DFT results

compound & space group & system & theory & remark & result \\
\hline
Y4AgZn & P4/mmm & - & OFR2 & - & DOS near EF (about ±0.2 eV) 1.403 states/eV per atom \\
HfTaSeTe3 & Pm & - & rVV10 & - & DOS near EF (about ±0.2 eV) 0.502 states/eV per atom \\
Co7Au & Fm-3m & - & revTPSS & - & DOS near EF (about ±0.2 eV) 1.225 states/eV per atom; spin polarization around the Fermi energy -78.26 %; largest atomic spin magnetic moment 1.756 μB \\
Cr5Se4 & I4/m & - & r²SCAN & doubtful: the average over energy may be far from the value at the Fermi level itself, and can even change the other way & DOS near EF (about ±0.2 eV) 0.376 states/eV per atom \\
Pd3In4 & R-3m & - & optB88-vdW & - & DOS near EF (about ±0.2 eV) 0.409 states/eV per atom \\
HfRh5 & Cmmm & - & r²SCAN+rVV10 & - & DOS near EF (about ±0.2 eV) 1.087 states/eV per atom \\
LaFeAl2O6 & P4/mmm & - & LDA & not the ground state & DOS near EF (about ±0.2 eV) 0.129 states/eV per atom; spin polarization around the Fermi energy -74.64 %; largest atomic spin magnetic moment 3.825 μB \\
Cr4CoRh & F-43m & - & AM05 & - & DOS near EF (about ±0.2 eV) 0.869 states/eV per atom \\
Mg3Au4Ga & P4/mmm & - & PBEsol & - & DOS near EF (about ±0.2 eV) 0.281 states/eV per atom \\
Co3Si & P63/mmc & +3% axial strain in the [1-100] direction & PBEsol & - & DOS near EF (about ±0.2 eV) 1.194 states/eV per atom; strain energy Es 10.21 meV/atom; uniaxial tensile stress (negative in compression) 10.37 GPa \\
Cu2MnGa & Fm-3m & - & LDA & - & DOS near EF (about ±0.2 eV) 0.337 states/eV per atom; average band velocity magnitude at EF 7.314 10⁵ m/s; spin polarization around the Fermi energy 0.62 %; largest atomic spin magnetic moment 3.460 μB \\
Ba2AuAg3Ge4 & P-4m2 & at 6 GPa & PBEsol & - & DOS near EF (about ±0.2 eV) 0.458 states/eV per atom \\
AlNi & C2/m & biaxially strained by -1.5% in the (001) plane & LDA & - & DOS near EF (about ±0.2 eV) 0.380 states/eV per atom \\
V2PdCu & P4/mmm & +3% shear deformation between [001] and [110] & LDA & - & DOS near EF (about ±0.2 eV) 1.010 states/eV per atom; average band velocity magnitude at EF 3.073 10⁵ m/s \\
ZrNiAuSi2 & I-4m2 & - & TM & - & DOS near EF (about ±0.2 eV) 0.354 states/eV per atom \\
orthorhombic palladium monosilicide & - & at p = 3 GPa & PBEsol & - & DOS near EF (about ±0.2 eV) 0.236 states/eV per atom; Hill shear modulus 70.71 GPa; Young's modulus (Voigt–Reuss–Hill average) 188.4 GPa; Poisson's ratio νH in the Hill approximation 0.332; longitudinal sound velocity vl (polycrystalline) 6.000 km/s; aggregate shear-wave velocity VS 3.009 km/s \\